When Ca2V3O8 (space group C2/m) (+1.5% biaxial strain in the (001) plane, other dimensions held) is calculated with PBEsol+DMFT, the calculated electronic band gap is 0.71 eV.

We ran PBEsol+SOC on TiCo2B4 (space group No. 71) and found that its calculated electronic band gap is 0.00 eV.

When UTi2 (space group No. 227) is calculated with HSE06, the calculated electronic band gap is 0.00 eV.

We ran r2SCAN+D3(BJ) on C4H4AlI3N2 (space group No. 2) and found that its calculated electronic band gap is 2.37 eV.

When KNaSr2Cl6 (space group No. 146) (uniaxially strained by +2.25% along [11-20]) is calculated with PBEsol, the calculated electronic band gap is 5.22 eV.

When VNi5 (space group No. 65) (uniaxially strained by -3% along [001]) is calculated with r2SCAN, the calculated electronic band gap is 0.00 eV.

We ran mBJ on ScSiIO6 (space group No. 149) and found that its calculated electronic band gap is 1.92 eV.

When NaCl-type PuAs is calculated with HSE06, the calculated electronic band gap is 0.00 eV.

We ran r2SCAN on CClN (space group No. 107) and found that its calculated electronic band gap is 6.16 eV.

We ran rev-vdW-DF2 on PbHgS2 (space group No. 38) (4 GPa) and found that its calculated electronic band gap is 0.00 eV.

When Cs2Cu2Cd2Se3S (space group No. 8) (ε = +2.25% along [100], all other strain components zero) is calculated with HSE06, the calculated electronic band gap is 2.77 eV.

We ran r2SCAN on GdCdAsO (space group No. 129) ((001)-plane biaxial strain: -1.6%) and found that its calculated electronic band gap is 1.27 eV.

When InBi3STe5 (space group No. 8) is calculated with HSE06, the calculated electronic band gap is 1.35 eV.

We ran HLE17 on L12 TiRh3 (+3.6% [110]/[001] shear strain) and found that its calculated electronic band gap is 0.00 eV. When unstrained TiRh3 (Pm-3m) is measured, the band gap is 0 eV (a metal, no gap).

We ran GW (G0W0 from r2SCAN) on ordered In0.5Al0.5As (space group No. 156) ((11-20) biaxial strain, ε_∥ = -3%, ε_⊥ = 0) and found that its calculated electronic band gap is 1.69 eV.

When CaCo2Ge2 (space group No. 139) (lattice fixed to that of CaCo2Sn2) is calculated with r2SCAN+rVV10, the calculated electronic band gap is 0.00 eV.